Formula & System & Method & Remark & Result \\
\hline
a-InGaZnO4 model prepared by cooling at 270 K/ps & O atom (bonded to 2 In and 1 Zn; to 2 In and 2 Zn without the defect; 2.23 Å from the defect) at an O vacancy (charge +2; the missing O was bonded to 2 In and 2 Zn; nearest metals In at 2.4 Å, Zn at 2.4 Å, In at 2.4 Å, Zn at 2.5 Å and Zn at 3.2 Å) & HSE06 on r2SCAN geometries & such values missed their lab check; a learned potential made the glass & C_Q(¹⁷O) 4.85 MHz \\
amorphous In-Ga-Zn oxide (In:Ga:Zn = 2:2:1) & O atom (bonded to 2 In and 1 Ga; 3.82 Å from the defect) at interstitial H (charge -1; as a hydroxyl; nearest metals Ga at 2.7 Å, In at 2.7 Å, In at 2.8 Å, In at 2.9 Å and In at 3.1 Å) & r2SCAN & such values missed their lab check; a learned potential made the glass; metals trap two of the electrons, and in HSE06 such forms are almost never as stable as charge +1 & C_Q(¹⁷O) 3.52 MHz; asymmetry ηQ of the quadrupole coupling tensor 0.78 \\
amorphous multicomponent oxide with In, Ga and Zn cations in a mole ratio of 1:2:1 & O atom (bonded to 1 In and 2 Ga; 3.59 Å from the defect) at an O vacancy holding one H (charge +1; as H on metal; the missing O was bonded to 1 Ga and 3 Zn; nearest metals Zn at 1.7 Å, Zn at 1.9 Å, Zn at 2.1 Å, Ga at 2.7 Å and In at 3.5 Å) & LAK on r2SCAN geometries & such values missed their lab check; a learned potential made the glass & C_Q(¹⁷O) 5.00 MHz \\
amorphous multicomponent oxide with In, Ga and Zn cations in a mole ratio of 1:1:2 & O atom (bonded to 1 In and 2 Zn; 3.35 Å from the defect) at interstitial H (charge -1; as a hydroxyl; nearest metals Zn at 2.5 Å, In at 2.6 Å, Zn at 2.6 Å, Zn at 2.9 Å and Zn at 3.0 Å) & r2SCAN & such values missed their lab check; a learned potential made the glass; it may ionize in a larger cell; metals trap two of the electrons, and in HSE06 such forms are almost never as stable as charge +1; includes a lasting rearrangement of the glass & C_Q(¹⁷O) -3.31 MHz; asymmetry ηQ of the quadrupole coupling tensor 0.67 \\
amorphous In-Ga-Zn oxide (In:Ga:Zn = 4:1:1) & O atom (bonded to 2 In and 1 Ga; 3.81 Å from the defect) at interstitial H (charge +1; as a hydroxyl; nearest metals In at 2.4 Å, In at 2.6 Å, In at 2.7 Å, Zn at 2.7 Å and In at 3.1 Å) & LAK on r2SCAN geometries & such values missed their lab check; a learned potential made the glass; the sign means little, as η is near 1 & C_Q(¹⁷O) -3.51 MHz \\
amorphous In2O3 & O atom (bonded to 4 In at 2.13 to 2.29 Å), pristine, quenched model 4 & LAK on r2SCAN geometries & such values missed their lab check; a learned potential made the glass & C_Q(¹⁷O) -2.01 MHz \\
amorphous In-Ga-Zn oxide (In:Ga:Zn = 2:1:1) & O atom (bonded to 1 In, 2 Ga and 1 Zn; to 1 In, 1 Ga and 1 Zn without the defect; 1.74 Å from the defect) at an O vacancy holding one H (charge +1; as H on metal; the missing O was bonded to 1 In, 1 Ga and 2 Zn; nearest metals In at 1.9 Å, Zn at 2.0 Å, Zn at 2.1 Å, Ga at 2.2 Å and Ga at 3.6 Å) & r2SCAN & such values missed their lab check; a learned potential made the glass & C_Q(¹⁷O) -1.84 MHz; asymmetry ηQ of the quadrupole coupling tensor 0.83 \\
amorphous multicomponent oxide with In, Ga and Zn cations in a mole ratio of 1:3:2 & O atom (bonded to 2 Ga and 1 Zn; 3.54 Å from the defect) at interstitial H (charge -1; as a hydroxyl; nearest metals Ga at 2.4 Å, Zn at 2.5 Å, Zn at 2.5 Å, Zn at 2.7 Å and Ga at 2.7 Å) & r2SCAN & such values missed their lab check; a learned potential made the glass; metals trap two of the electrons, and in HSE06 such forms are almost never as stable as charge +1; includes a lasting rearrangement of the glass & C_Q(¹⁷O) 4.60 MHz; asymmetry ηQ of the quadrupole coupling tensor 0.52 \\
amorphous multicomponent oxide with In, Ga and Zn cations in a mole ratio of 2:1:2 & O atom (bonded to 2 In and 1 Zn; 3.48 Å from the defect) at an O vacancy (charge +2; the missing O was bonded to 2 In and 2 Zn; nearest metals In at 2.4 Å, Zn at 2.7 Å, In at 2.8 Å, Zn at 3.2 Å and In at 3.6 Å) & LAK on r2SCAN geometries & such values missed their lab check; a learned potential made the glass; includes a lasting rearrangement of the glass & C_Q(¹⁷O) -4.12 MHz \\
amorphous Ga2O3 & O atom (bonded to 3 Ga; 3.62 Å from the defect) at an O vacancy holding one H (charge -1; as H on metal; the missing O was bonded to 4 Ga; nearest metals Ga at 1.2 Å, Ga at 1.5 Å, Ga at 3.2 Å, Ga at 3.4 Å and Ga at 3.4 Å) & LAK on r2SCAN geometries & such values missed their lab check; a learned potential made the glass; metals trap two of the electrons, and in HSE06 such forms are almost never as stable as charge +1 & C_Q(¹⁷O) 4.03 MHz \\
amorphous multicomponent oxide with In, Ga and Zn cations in a mole ratio of 3:1:2 & O atom (bonded to 1 In, 1 Ga and 2 Zn; 2.71 Å from the defect) at an O vacancy holding one H (charge +1; as H on metal; the missing O was bonded to 3 In; nearest metals In at 2.1 Å, In at 2.2 Å, In at 2.6 Å, Zn at 3.3 Å and Zn at 3.5 Å) & LAK on r2SCAN geometries & such values missed their lab check; a learned potential made the glass; the sign means little, as η is near 1 & C_Q(¹⁷O) -3.62 MHz \\
amorphous In-Ga mixed oxide with a molar In-to-Ga ratio of 1:2 & O atom (bonded to 2 In and 2 Ga; 3.92 Å from the defect) at interstitial H (charge -1; as a hydroxyl; nearest metals Ga at 2.4 Å, In at 2.5 Å, In at 2.8 Å, Ga at 2.9 Å and Ga at 3.0 Å) & r2SCAN & such values missed their lab check; a learned potential made the glass; it may ionize in a larger cell; metals trap two of the electrons, and in HSE06 such forms are almost never as stable as charge +1 & C_Q(¹⁷O) -2.95 MHz; asymmetry ηQ of the quadrupole coupling tensor 0.41 \\
amorphous In-Zn mixed oxide with a molar In-to-Zn ratio of 1:2 & O atom (bonded to 1 In and 3 Zn; 2.66 Å from the defect) at an O vacancy holding two H (charge 0; as two H on metals; the missing O was bonded to 2 In and 2 Zn; nearest metals Zn at 1.9 Å, In at 2.1 Å, In at 2.2 Å, Zn at 3.0 Å and Zn at 3.3 Å) & LAK on r2SCAN geometries & such values missed their lab check; a learned potential made the glass & C_Q(¹⁷O) 1.34 MHz \\
amorphous In-Ga-Zn oxide (In:Ga:Zn = 5:1:6) & O atom (bonded to 3 In and 1 Zn; 2.58 Å from the defect) at an O vacancy holding one H (charge -1; as H on metal; the missing O was bonded to 3 In; nearest metals In at 1.9 Å, In at 2.2 Å, In at 2.4 Å, In at 2.5 Å and Ga at 3.6 Å) & r2SCAN & such values missed their lab check; a learned potential made the glass; it may ionize in a larger cell; metals trap two of the electrons, and in HSE06 such forms are almost never as stable as charge +1; includes a lasting rearrangement of the glass & C_Q(¹⁷O) 2.23 MHz; asymmetry ηQ of the quadrupole coupling tensor 0.88 \\
amorphous In-Zn oxide (In:Zn = 1:3) & O atom (bonded to 4 Zn; 3.80 Å from the defect) at an O vacancy holding one H (charge -1; as H on metal; the missing O was bonded to 1 In and 3 Zn; nearest metals Zn at 1.9 Å, Zn at 2.0 Å, Zn at 2.1 Å, In at 2.1 Å and Zn at 3.0 Å) & r2SCAN & such values missed their lab check; a learned potential made the glass; it may ionize in a larger cell; metals trap two of the electrons, and in HSE06 such forms are almost never as stable as charge +1; the sign means little, as η is near 1 & C_Q(¹⁷O) -2.39 MHz; asymmetry ηQ of the quadrupole coupling tensor 0.93 \\
amorphous Ga-Zn mixed oxide with a molar Ga-to-Zn ratio of 5:1 & O atom (bonded to 2 Ga and 1 Zn; 2.77 Å from the defect) at an O vacancy holding two H (charge +2; as one H on metal and a hydroxyl; the missing O was bonded to 2 Ga and 2 Zn; nearest metals Ga at 1.8 Å, Zn at 2.2 Å, Ga at 2.3 Å, Zn at 2.5 Å and Ga at 3.2 Å) & r2SCAN & such values missed their lab check; a learned potential made the glass & C_Q(¹⁷O) 5.60 MHz; asymmetry ηQ of the quadrupole coupling tensor 0.58 \\
amorphous In-Ga mixed oxide with a molar In-to-Ga ratio of 1:1 & O atom (bonded to 2 In and 1 Ga at 1.95 to 2.14 Å), pristine, quenched model 1 & HSE06 on r2SCAN geometries & such values missed their lab check; a learned potential made the glass & C_Q(¹⁷O) 4.26 MHz \\
amorphous In-Ga-Zn oxide (In:Ga:Zn = 1:1:4) & O atom (bonded to 1 In, 1 Ga and 2 Zn; 2.86 Å from the defect) at an O vacancy (charge 0; the missing O was bonded to 1 In, 1 Ga and 1 Zn; nearest metals In at 1.1 Å, Zn at 1.8 Å, Ga at 2.9 Å, Zn at 3.1 Å and Zn at 3.3 Å) & HSE06 on r2SCAN geometries & such values missed their lab check; a learned potential made the glass & C_Q(¹⁷O) -3.25 MHz \\
amorphous In-Zn mixed oxide with a molar In-to-Zn ratio of 1:1 & O atom (bonded to 4 In at 2.11 to 2.46 Å), pristine, quenched model 3 & HSE06 on r2SCAN geometries & such values missed their lab check; a learned potential made the glass & C_Q(¹⁷O) 2.80 MHz \\
amorphous multicomponent oxide with In, Ga and Zn cations in a mole ratio of 5:1:3 & O atom (bonded to 3 In; 1.91 Å from the defect) at interstitial H (charge +1; as a hydroxyl; nearest metals In at 2.3 Å, In at 2.5 Å, In at 2.6 Å, Ga at 2.6 Å and In at 3.2 Å) & HSE06 on r2SCAN geometries & such values missed their lab check; a learned potential made the glass & C_Q(¹⁷O) 4.99 MHz \\
amorphous multicomponent oxide with In, Ga and Zn cations in a mole ratio of 4:2:3 & O atom (bonded to 1 In, 1 Ga and 2 Zn; 2.71 Å from the defect) at an O vacancy holding two H (charge 0; as two H on metals; the missing O was bonded to 2 In and 2 Ga; nearest metals Ga at 1.7 Å, Ga at 2.2 Å, In at 2.4 Å, In at 2.4 Å and Zn at 3.6 Å) & r2SCAN & such values missed their lab check; a learned potential made the glass & C_Q(¹⁷O) -1.77 MHz; asymmetry ηQ of the quadrupole coupling tensor 0.58 \\